First-principles data

PBEsol+DMFT predicts that a neutral missing germanium atom in trigonal Al3CrGe2La3 (P31m, trigonal) (27-atom cell) has a largest persistent d-electron local moment in the paramagnet of 3.307 μ_B and an instantaneous d-shell moment (maximum over sites) of 3.583 μ_B.